{"compound": "orthorhombic strontium silver selenide SrAg5Se4(100) surface", "space_group": "Immm", "system": "thickness t = 4.2 Å", "method": "DFT-r2SCAN", "density of electronic states g(E) within roughly 0.2 eV on either side of the Fermi level [states/eV per atom]": 0.512}
{"compound": "tetragonal scandium titanium tin oxide Sc2Ti2Sn2O(100) surface", "space_group": "I4/mmm", "system": "thickness t = 8.2 Å", "method": "HISS", "density of electronic states g(E) within roughly 0.2 eV on either side of the Fermi level [states/eV per atom]": 0.636}
{"compound": "monoclinic Ti-Ru-Al compound Ti2Ru5Al3(110) surface", "space_group": "P2/m", "system": "thickness t = 11.1 Å", "method": "DFT-HSE06", "density of electronic states g(E) within roughly 0.2 eV on either side of the Fermi level [states/eV per atom]": 0.309}
{"compound": "tetragonal Ti-Ta-Mo-Al compound TiTaMoAl(110) surface", "space_group": "P4mm", "system": "thickness t = 11.5 Å", "method": "DFT-PBEsol", "density of electronic states g(E) within roughly 0.2 eV on either side of the Fermi level [states/eV per atom]": 0.774}